{"formula": "BaPd2Al", "sg": "No. 59", "xc": "r²SCAN+rVV10", "crystal density [g/cm3]": 6.67, "ΔE vs. competing phases [meV atom⁻¹]": 2, "E_coh [eV/atom]": 4.46, "density of states at the Fermi level [per eV per atom]": 0.33}
{"formula": "C11b Ti2Pd", "xc": "r²SCAN+rVV10", "crystal density [g/cm3]": 7.09, "ΔE vs. competing phases [meV atom⁻¹]": -31, "E_coh [eV/atom]": 5.21, "density of states at the Fermi level [per eV per atom]": 0.57}